Calculated properties

* bcc W(110) roughened by 0.25 monolayer of its own atoms on random lattice sites, mean value from 2 model surfaces, 114 Å² per periodic surface cell: PBEsol + Boltzmann transport (remark: the same calculation in r2SCAN missed its lab check) drift-momentum loss fraction 1 − p on electron scattering (specular = 0) 0.706, one surface's contribution to (ρ − ρ0)d in a thick film, averaged over all current directions 9.48 μΩ cm nm, resistivity increase due to surface scattering times film thickness, per surface, for thick films carrying current along [001] 11.56 μΩ cm nm, resistivity increase due to surface scattering times film thickness, per surface, for thick films carrying current along [1-10] 7.40 μΩ cm nm
* hcp Ru(11-20) with 3.8 O atoms per nm², deposited at random and annealed, mean of 2 samples, 80 Å² surface cell: PBEsol + Boltzmann transport (remark: the same calculation in r2SCAN missed its lab check) drift-momentum loss fraction 1 − p on electron scattering (specular = 0) 0.709, one surface's contribution to (ρ − ρ0)d in a thick film, averaged over all current directions 5.48 μΩ cm nm, resistivity increase due to surface scattering times film thickness, per surface, for thick films carrying current along [0001] 3.09 μΩ cm nm, resistivity increase due to surface scattering times film thickness, per surface, for thick films carrying current along [1-100] 7.88 μΩ cm nm
* CsCl-structured ScAl(110) with 1 Cl adatom/cell, slab supercell with a 128 Å² surface area per side: r2SCAN + Boltzmann transport (remark: this method missed its lab check on pure metals; the bare face reconstructs in this cell) drift-momentum loss fraction 1 − p on electron scattering (specular = 0) 0.145, one surface's contribution to (ρ − ρ0)d in a thick film, averaged over all current directions 5.45 μΩ cm nm, resistivity increase due to surface scattering times film thickness, per surface, for thick films carrying current along [001] 3.95 μΩ cm nm, resistivity increase due to surface scattering times film thickness, per surface, for thick films carrying current along [1-10] 6.90 μΩ cm nm, diffuse surface scattering cross section per defect 13.2 Å², increase in ρt over the clean surface, normalized to 1 defect per nm² 4.97 μΩ cm nm
* I4/mmm Pt2Si(112) with one adsorbed F atom per cell, slab supercell with a 137 Å² surface area per side: r2SCAN + Boltzmann transport (remark: this method missed its lab check on pure metals) drift-momentum loss fraction 1 − p on electron scattering (specular = 0) 0.783, one surface's contribution to (ρ − ρ0)d in a thick film, averaged over all current directions 23.48 μΩ cm nm, resistivity increase due to surface scattering times film thickness, per surface, for thick films carrying current along [11-1] 20.28 μΩ cm nm, resistivity increase due to surface scattering times film thickness, per surface, for thick films carrying current along [1-10] 26.63 μΩ cm nm, diffuse surface scattering cross section per defect -0.8 Å², increase in ρt over the clean surface, normalized to 1 defect per nm² -0.24 μΩ cm nm
* atomically smooth, adsorbate-free IrAl(110) with the CsCl structure, 1×1 surface unit cell: PBEsol + Boltzmann transport (remark: the same calculation in r2SCAN missed its lab check on pure metals) drift-momentum loss fraction 1 − p on electron scattering (specular = 0) 0.238, one surface's contribution to (ρ − ρ0)d in a thick film, averaged over all current directions 9.72 μΩ cm nm, resistivity increase due to surface scattering times film thickness, per surface, for thick films carrying current along [001] 1.70 μΩ cm nm, resistivity increase due to surface scattering times film thickness, per surface, for thick films carrying current along [1-10] 18.03 μΩ cm nm, 1 - p, unrelaxed (0 for a specular surface) 0.256, slope of film resistivity versus inverse thickness per surface, thick-film limit, if surface scattering were fully diffuse 40.83 μΩ cm nm
* Ni-terminated MnP-type NiSi(101) with a flat, clean surface, cut with its top layer 0.21 Å above the next (Si) layer, primitive surface cell: LAK + Boltzmann transport (remark: the same calculation in r2SCAN missed its lab check on pure metals) drift-momentum loss fraction 1 − p on electron scattering (specular = 0) 0.493, one surface's contribution to (ρ − ρ0)d in a thick film, averaged over all current directions 13.27 μΩ cm nm, resistivity increase due to surface scattering times film thickness, per surface, for thick films carrying current along [010] 10.78 μΩ cm nm, resistivity increase due to surface scattering times film thickness, per surface, for thick films carrying current along [10-1] 15.75 μΩ cm nm, 1 - p, unrelaxed (0 for a specular surface) 0.527, slope of film resistivity versus inverse thickness per surface, thick-film limit, if surface scattering were fully diffuse 26.93 μΩ cm nm
* fcc Rh(110) with a flat, clean surface, 123 Å² surface cell: PBEsol + Boltzmann transport (remark: the same calculation in r2SCAN missed its lab check) drift-momentum loss fraction 1 − p on electron scattering (specular = 0) 0.481, one surface's contribution to (ρ − ρ0)d in a thick film, averaged over all current directions 2.88 μΩ cm nm, resistivity increase due to surface scattering times film thickness, per surface, for thick films carrying current along [1-10] 2.15 μΩ cm nm, resistivity increase due to surface scattering times film thickness, per surface, for thick films carrying current along [001] 3.61 μΩ cm nm, 1 - p, unrelaxed (0 for a specular surface) 0.547, slope of film resistivity versus inverse thickness per surface, thick-film limit, if surface scattering were fully diffuse 6.00 μΩ cm nm
* Si-terminated fluorite NiSi2(111) with one adsorbed Ti atom per cell, cut with its top layer 0.78 Å above the next (Ni) layer, 151 Å² surface cell: PBEsol + Boltzmann transport (remark: the same calculation in r2SCAN missed its lab check on pure metals) drift-momentum loss fraction 1 − p on electron scattering (specular = 0) 0.611, dρ/d(1/t) per surface in the thick-film limit 17.31 μΩ cm nm, diffuse surface scattering cross section per defect 17.1 Å², increase in ρt over the clean surface, normalized to 1 defect per nm² 4.84 μΩ cm nm
* P21/m AuAl(010) with a flat, clean surface, primitive surface cell, cell with β = 92°: LAK + Boltzmann transport (remark: the same calculation in r2SCAN missed its lab check on pure metals) drift-momentum loss fraction 1 − p on electron scattering (specular = 0) 0.237, one surface's contribution to (ρ − ρ0)d in a thick film, averaged over all current directions 4.83 μΩ cm nm, resistivity increase due to surface scattering times film thickness, per surface, for thick films carrying current along [100] 7.13 μΩ cm nm, added resistivity times thickness per surface of a thick film (current perpendicular to [100]) 2.51 μΩ cm nm, 1 - p, unrelaxed (0 for a specular surface) 0.234, slope of film resistivity versus inverse thickness per surface, thick-film limit, if surface scattering were fully diffuse 20.40 μΩ cm nm
* bcc Mo(100) with one adsorbed C atom per cell, 159 Å² surface cell: r2SCAN + Boltzmann transport (remark: this method missed its lab check; the bare face reconstructs in this cell) drift-momentum loss fraction 1 − p on electron scattering (specular = 0) 0.731, dρ/d(1/t) per surface in the thick-film limit 9.35 μΩ cm nm, diffuse surface scattering cross section per defect 15.4 Å², increase in ρt over the clean surface, normalized to 1 defect per nm² 1.97 μΩ cm nm
* Si-terminated fluorite CoSi2(111) roughened by a half-monolayer strip of its own atoms between two straight steps, cut with its top layer 0.77 Å above the next (Co) layer, steps about 13.0 Å apart, 98 Å² surface cell: PBEsol + Boltzmann transport (remark: the same calculation in r2SCAN missed its lab check on pure metals) drift-momentum loss fraction 1 − p on electron scattering (specular = 0) 0.586, one surface's contribution to (ρ − ρ0)d in a thick film, averaged over all current directions 10.89 μΩ cm nm, thickness times the resistivity added by one surface of a thick film, for [10-1] current running along the steps 6.03 μΩ cm nm, thick-film resistivity increase times thickness per surface for current along [1-21], perpendicular to the steps 15.77 μΩ cm nm
* Al-terminated θ-CuAl2(110) roughened by a half-monolayer strip of its own atoms between two straight steps, cut with its top layer 1.35 Å above the next (Al) layer, termination variant 1, steps about 12.7 Å apart, 122 Å² surface cell: LAK + Boltzmann transport (remark: the same calculation in r2SCAN missed its lab check on pure metals) drift-momentum loss fraction 1 − p on electron scattering (specular = 0) 0.814, one surface's contribution to (ρ − ρ0)d in a thick film, averaged over all current directions 10.94 μΩ cm nm, thickness times the resistivity added by one surface of a thick film, for [001] current running along the steps 8.88 μΩ cm nm, thick-film resistivity increase times thickness per surface for current along [1-10], perpendicular to the steps 13.00 μΩ cm nm
* (111)-oriented cubic L12 Al3Li at a coverage of one carbon adatom per cell, slab supercell with a 111 Å² surface area per side: LAK + Boltzmann transport (remark: the same calculation in r2SCAN missed its lab check on pure metals) drift-momentum loss fraction 1 − p on electron scattering (specular = 0) 0.781, dρ/d(1/t) per surface in the thick-film limit 11.51 μΩ cm nm, diffuse surface scattering cross section per defect 10.7 Å², increase in ρt over the clean surface, normalized to 1 defect per nm² 1.58 μΩ cm nm
* thin melt-quenched Si3N4 liner on CsCl-type RuAl(110), 49×10¹⁸ atoms/m² layer, arithmetic mean of 2 samples, lateral supercell area 101 Å²: r2SCAN + Boltzmann transport (remark: this method missed its lab check on pure metals; a learned potential made the layer) drift-momentum loss fraction 1 − p on electron scattering (specular = 0) 0.761, one surface's contribution to (ρ − ρ0)d in a thick film, averaged over all current directions 8.30 μΩ cm nm, resistivity increase due to surface scattering times film thickness, per surface, for thick films carrying current along [001] 4.55 μΩ cm nm, resistivity increase due to surface scattering times film thickness, per surface, for thick films carrying current along [1-10] 12.05 μΩ cm nm
* hexagonal close-packed ruthenium (0001) with a thin melt-quenched TiN cap layer, 43×10¹⁸ atoms/m² layer, arithmetic mean of 2 samples, lateral supercell area 101 Å²: r2SCAN + Boltzmann transport (remark: this method missed its lab check; a learned potential made the layer; so thin a layer can crystallize, which makes the result depend on the cell) drift-momentum loss fraction 1 − p on electron scattering (specular = 0) 0.670, dρ/d(1/t) per surface in the thick-film limit 4.80 μΩ cm nm
* Al-terminated C2/m Al8Mo3(001) with a flat, clean surface, cut with its top layer 1.16 Å above the next (Mo) layer, primitive surface cell, cell with β = 101°: LAK + Boltzmann transport (remark: the same calculation in r2SCAN missed its lab check on pure metals) drift-momentum loss fraction 1 − p on electron scattering (specular = 0) 0.165, one surface's contribution to (ρ − ρ0)d in a thick film, averaged over all current directions 187.32 μΩ cm nm, resistivity increase due to surface scattering times film thickness, per surface, for thick films carrying current along [010] 198.72 μΩ cm nm, resistivity increase due to surface scattering times film thickness, per surface, for thick films carrying current along [100] 177.40 μΩ cm nm, 1 - p, unrelaxed (0 for a specular surface) 0.166, slope of film resistivity versus inverse thickness per surface, thick-film limit, if surface scattering were fully diffuse 1138.2 μΩ cm nm